When the dissociation of adsorbed SiF3CH3 into adsorbed CH3 and SiF3 on the Si-terminated C54 TiSi2(111) surface is calculated with optB88-vdW//rev-vdW-DF2 (remark: the same calculation in rev-vdW-DF2 missed its lab check), the activation barrier from the adsorbed reactant is 1.65 eV and the energy of the transition state relative to the gas-phase reactant is 1.29 eV. When the PH2* → PH* + H* step on ruthenium/silicon-terminated CsCl-type RuSi(110) is calculated with RPBE//rev-vdW-DF2, the activation barrier from the adsorbed reactant is 0.81 eV. When CH2C(O)CHC(O)CHO(ads) → CH2C(O)CHC(O)CO(ads) + H(ads) on the Cu(111) surface is calculated with r²SCAN+rVV10//rev-vdW-DF2 (remark: the same calculation in rev-vdW-DF2 missed its lab check), the activation barrier from the adsorbed reactant is 1.08 eV. When the reaction Ni(CH2CHCH2)(Cp)* → Ni(CH2CCH2)(Cp)* + H* on Si-terminated NiSi2(111) is calculated with r²SCAN+rVV10//rev-vdW-DF2 (remark: the same calculation in rev-vdW-DF2 missed its lab check; only an estimate, as no saddle converged), the activation barrier from the adsorbed reactant is 1.08 eV and the energy of the transition state relative to the gas-phase reactant is -0.85 eV. We ran r²SCAN+rVV10//rev-vdW-DF2 on the reaction Ru(EtCp)* → Ru* + (EtCp)* on Ru(10-15) (remark: the same calculation in rev-vdW-DF2 missed its lab check) and found that its activation barrier from the adsorbed reactant is 1.12 eV. When Al/Co-terminated CoAl(110): AlH3(N(CH3)3)* -> AlH2(N(CH3)3)* + H* is calculated with RPBE//rev-vdW-DF2 (remark: it probably has a faster way to split), the activation barrier from the adsorbed reactant is 0.04 eV and the energy of the transition state relative to the gas-phase reactant is -2.44 eV. We ran optB88-vdW//rev-vdW-DF2 on the reaction COOH* → CO* + OH* on Si-terminated Mo3Si(110) (remark: the same calculation in rev-vdW-DF2 missed its lab check; the saddle is mainly another motion than the bond's breaking) and found that its activation barrier from the adsorbed reactant is 0.54 eV. We ran RPBE//rev-vdW-DF2 on the reaction SiH3OCH3* → SiH2OCH3* + H* on Si-terminated NbSi2(10-12) and found that its activation barrier from the adsorbed reactant is 0.04 eV and its energy of the transition state relative to the gas-phase reactant is -0.22 eV. We ran optB88-vdW//rev-vdW-DF2 on the dissociation of adsorbed Ta(NH3)Cl2 to adsorbed TaCl2 and NH3 on N-terminated ε-TaN(10-11) (remark: the same calculation in rev-vdW-DF2 missed its lab check; the barrier may be too low, as DFT didn't follow the whole path) and found that its activation barrier from the adsorbed reactant is 0.42 eV. When CHCHC(ads) → CCHC(ads) + H(ads) on the Ir(211) surface is calculated with rev-vdW-DF2 (remark: this method missed its lab check), the activation barrier from the adsorbed reactant is 1.26 eV. We ran rev-vdW-DF2 on the reaction CH2NC* → CH2* + CN* on Al/Rh-terminated RhAl(110) (remark: this method missed its lab check) and found that its activation barrier from the adsorbed reactant is 0.68 eV. When H2 dissociation (H2* → 2 H*) on Mo(110) with 2.7 preadsorbed N(CH3)2 per nm² (1.12 nm² surface supercell) is calculated with r²SCAN+rVV10//rev-vdW-DF2 (remark: the same calculation in rev-vdW-DF2 missed its lab check on clean surfaces' barriers; an adsorbed state may be short-lived; the top lies below the separated reactants or products), the activation barrier from the adsorbed reactant is -0.02 eV. We ran RPBE//rev-vdW-DF2 on NHN(ads) → NH(ads) + N(ads) on the Rh(211) surface and found that its activation barrier from the adsorbed reactant is 0.46 eV. When CH3C(CH2)OH(a) → CH3C(CH)OH(a) + H(a) on NiSi(111)-Ni/Si is calculated with RPBE//rev-vdW-DF2, the activation barrier from the adsorbed reactant is 1.06 eV and the energy of the transition state relative to the gas-phase reactant is 0.38 eV. When the elementary step SiH2N(CH3)2* + * → N(CH3)2* + SiH2* on Si-terminated Mo5Si3(110) is calculated with optB88-vdW//rev-vdW-DF2 (remark: the same calculation in rev-vdW-DF2 missed its lab check), the activation barrier from the adsorbed reactant is 0.89 eV. We ran RPBE//rev-vdW-DF2 on Al(N(CH3)2)F_ads → Al(N(CH3)2)_ads + F_ads on Al3Ti(110) (Al termination) and found that its activation barrier from the adsorbed reactant is 1.04 eV. We ran rev-vdW-DF2 on the splitting of surface-bound CH3C(CH2)(CH3)N into surface-bound CH3C(CH2)CH3 and one nitrogen adatom on the (001) face of beta-Mo2N terminated by molybdenum and nitrogen (remark: this method missed its lab check) and found that its activation barrier from the adsorbed reactant is 0.82 eV. We ran optB88-vdW//rev-vdW-DF2 on Co(CO)(NO)(ads) → Co(NO)(ads) + CO(ads) on mixed-terminated (Co/Si) CoSi(100) (remark: the same calculation in rev-vdW-DF2 missed its lab check) and found that its activation barrier from the adsorbed reactant is 0.40 eV. When C2H5(ads) → CH3CH(ads) + H(ads) on the W(110) surface is calculated with RPBE//rev-vdW-DF2, the activation barrier from the adsorbed reactant is 0.50 eV. We ran RPBE//rev-vdW-DF2 on the bond scission of adsorbed CHCHCHCHCHC that gives CHCHCH* and CHCHC* on Si-terminated MoSi2(112) with the tetragonal crystal structure and found that its activation barrier from the adsorbed reactant is 1.56 eV. When the reaction Ti(N(CH3)2)Cl* → Ti(N(CH3)2)* + Cl* on N/Ti-terminated TiN(100) is calculated with r²SCAN+rVV10//rev-vdW-DF2 (remark: the same calculation in rev-vdW-DF2 missed its lab check), the activation barrier from the adsorbed reactant is 1.71 eV. When CH3CCN(CH3)CH3(ads) → N(CH3)2(ads) + CH3CC(ads) on mixed-terminated (Al/Ni) NiAl(110) is calculated with rev-vdW-DF2 (remark: this method missed its lab check), the activation barrier from the adsorbed reactant is 0.58 eV and the energy of the transition state relative to the gas-phase reactant is -1.69 eV. When CH3C(O)CHC(CH2)O(a) → CH3C(O)CHCCH2(a) + O(a) on Al3Sc(111)-Al/Sc is calculated with RPBE//rev-vdW-DF2, the activation barrier from the adsorbed reactant is 0.72 eV. When the Al(CH3)2ClI* → Al(CH3)2Cl* + I* step on the Al-terminated γ-TiAl(110) slab is calculated with rev-vdW-DF2 (remark: this method missed its lab check), the activation barrier from the adsorbed reactant is 0.55 eV. We ran rev-vdW-DF2 on the reaction SiH2I2* → SiHI2* + H* on Si-terminated tetragonal WSi2(112) (remark: this method missed its lab check) and found that its activation barrier from the adsorbed reactant is 0.18 eV and its energy of the transition state relative to the gas-phase reactant is -0.45 eV. We ran r²SCAN+rVV10//rev-vdW-DF2 on the Co(0001) surface reaction Cp → cyclo[CCHCHCHCH] + H (all species adsorbed) (remark: the same calculation in rev-vdW-DF2 missed its lab check) and found that its activation barrier from the adsorbed reactant is 1.36 eV. We ran r²SCAN+rVV10//rev-vdW-DF2 on the reaction Al(C2H5)3* → Al(C2H5)2* + C2H5* on Al-terminated RuAl(100) precovered with 1.9 tmm per nm² (1.07 nm² cell, tmm: trimethylenemethane) (remark: the same calculation in rev-vdW-DF2 missed its lab check on clean surfaces' barriers; the barrier may be too high, as the path starts above the reactants' lowest state) and found that its activation barrier from the adsorbed reactant is 1.39 eV, its energy of the transition state relative to the gas-phase reactant is -0.52 eV and its energy of the transition state less that on the clean surface, both relative to the gas is 0.42 eV.